Calculated properties

DFT-PBEsol gives ordered Rb0.5Li0.5GaS2 (space group I-4) (+1% (100) biaxial strain) (remark: without LO-TO splitting) a highest phonon wavenumber at q = 0 (without LO–TO splitting) of 359 cm^-1.